{"formula": "amorphous In-Ga-Zn oxide (In:Ga:Zn = 1:3:6)", "case": "O atom (bonded to 1 In, 1 Ga and 1 Zn; 2.92 Å from the defect) at an O vacancy (charge 0; the missing O was bonded to 2 Ga and 2 Zn; nearest metals Ga at 1.4 Å, Ga at 1.6 Å, Zn at 2.1 Å, Zn at 2.5 Å and Zn at 3.3 Å)", "xc": "LAK on r2SCAN geometries", "remark": "such values missed their lab check; a learned potential made the glass", "¹⁷O QCC (C_Q) [MHz]": -4.59}
{"formula": "gaseous HfCl3(OSiH3)", "case": "name: trichloro(siloxo)hafnium", "xc": "ωB97X-D3(BJ)", "Hf–Cl distance (center to ligand) [angstrom]": 2.332, "distance between Hf and O [angstrom]": 1.898, "narrowest Cl–Hf–Cl angle [°]": 110, "∠(Cl–Hf–Cl)_max [°]": 111, "smallest angle subtended at hafnium by its chlorine and oxygen neighbours [°]": 108, "maximum bond angle θ(Cl-Hf-O) [°]": 109}
{"formula": "amorphous 5:1:3 indium-gallium-zinc oxide", "case": "In atom (bonded to 4 O; to 5 O without the defect; 2.88 Å from the defect) at interstitial H (charge -1; as a hydroxyl; nearest metals Zn at 2.4 Å, Zn at 2.5 Å, In at 2.5 Å, In at 2.9 Å and In at 3.3 Å)", "xc": "r2SCAN", "remark": "not checked against measurements; a learned potential made the glass; it may ionize in a larger cell; metals trap two of the electrons, and in HSE06 such forms are almost never as stable as charge +1; includes a lasting rearrangement of the glass; without the cell's charged background, about 0.2 eV higher per unit of positive charge; with the core hole its sign may differ", "initial-state In 1s core-level shift (CLS) from the mean In binding energy in the defect-free film [eV]": 0.05, "initial-state ΔBE(In 1s) vs. the same atom without the defect [eV]": -0.34}
{"formula": "Ir", "sg": "#225", "case": "Ir-site Cd at the (111) ISF", "xc": "r2SCAN", "net atomic charge of Cd from Bader analysis, site nearest the fault plane [e]": 0.62, "distance between cadmium and its closest atom, for Cd on the site nearest the fault plane [angstrom]": 2.766, "Bader charge of Cd far from the fault [e]": 0.62, "distance between Cd and its closest neighboring atom, far from the fault [angstrom]": 2.762, "relaxation volume at a bulk-like site far from the fault plane [Å³]": 3.9}
{"formula": "bare W(110)", "case": "Cl atom (in Cl2MoO; bonded to Mo, and to W of the surface) of the adsorbed product of the step MoO2Cl2 → MoOCl2* + O*, coverage 0.88 per nm²", "xc": "PBEsol ΔSCF on r2SCAN+rVV10 geometries", "remark": "its lab check passed, but had no case like this; the product may have lower forms", "Cl 2p3/2 core-level binding energy relative to EF (calibrated against one experimental peak) [eV]": 198.71}
{"formula": "clean CoSi₂(111) with the surface stacking sequence Si/Co/Si", "case": "F atom (bonded to Si of the surface) of reacted WF6 (split into F5W (on Co and Si) and F (on Si)), at a coverage of 0.91/nm²", "xc": "RPBE ΔSCF on r2SCAN+rVV10 geometries", "remark": "not checked against measurements; other products may be lower", "F 1s binding energy shift relative to F bonded to W in gas-phase WF₆ (work function of the adsorbate-free surface added) [eV]": -3.61}
{"formula": "dissociative attachment of a free electron to ZrClBr (gas phase, products ZrCl⁻ and Br)", "xc": "r2SCAN-D4//ωB97X-D3(BJ)", "remark": "not checked against measurements", "thermochemical reaction threshold ΔE(0 K) [eV]": 3.75}
{"formula": "Al", "sg": "#225", "case": "N-S pair, with N interstitial and S substituting off-center for Al,, cell with 108 lattice sites, solute–solute distance 3.49 Å, 1 bridging host atom, N 4-fold and S 3-fold coordinated to Al", "xc": "r2SCAN", "change in total relaxation volume on association of the two defects [Å³]": 3.9, "maximum host-atom displacement [angstrom]": 0.31, "q_Bader(N) [e]": -2.46, "minimum N-Al distance [angstrom]": 1.84, "q_Bader(S) [e]": -1.76, "minimum S-Al distance [angstrom]": 2.32}
{"formula": "zinc-blende BP", "sg": "#216", "case": "silicon substitutional on boron (Si_B), atoms exchanged with reservoirs of the pure elements", "xc": "HSE06", "remark": "not checked against measurements", "defect formation energy at mid-gap [eV]": 1.96, "most stable charge state with the Fermi level at midgap [e]": 1, "E_f(q = +1, EF = E_VBM) [eV]": 0.98}
{"formula": "SiMe3F adsorbed on bare cubic TaN(100), distorted", "case": "coverage 0.65 per nm², reacted: split into SiC3H9 (on N) and F (on Ta), 1 Si-F bond opened", "xc": "vdW-DF2", "remark": "the same calculation in r2SCAN+rVV10 missed its lab check; the thin slab distorts; the surface is metastable, as it has a lower form; other products may be lower", "adsorption energy with surface reaction, referenced to the gas-phase molecule (exothermic negative) [eV]": -1.21}
{"formula": "diamond cubic Si", "case": "substitutional copper (Cu_Si), net charge -1 e", "xc": "HSE06", "remark": "rough, as its electronic state depends on the k-points; the force constants are rough", "Cu–Si bond-stretching force constant (4 nearest Si neighbours) [eV/Å²]": 5.3}
{"formula": "decomposition of chemisorbed or physisorbed SiHCl to surface-bound SiCl and H on Ni/Si-terminated NiSi(111)", "xc": "harmonic transition-state theory on rev-vdW-DF2", "remark": "this method missed its lab check on barriers; the saddle is mainly another motion than the bond's breaking", "log10(kf/s⁻¹) at 200 °C": 9.7, "log10(kf/s⁻¹) at 300 °C": 10.2, "log10(kf/s⁻¹) at 400 °C": 10.5, "log₁₀(k_−1/s⁻¹), reverse step, per site with θ = 1 for each reacting adsorbate, T = 300 °C": 3.0}